First-principles data

hybrid DFT (HSE06) run on K2HgBr4 (Fd-3m) finished: calculated lowest direct bandgap = 3.43 eV
the learned potential PET-MAD (on structures that it relaxed and DFT didn't) run on ilmenite sodium antimonate, ion: Na, by: vacancy finished: activation energy for Na vacancy hopping (machine-learned force field) = 0.38 eV, Na vacancy migration barrier for 3D diffusion (machine-learning potential) = 0.62 eV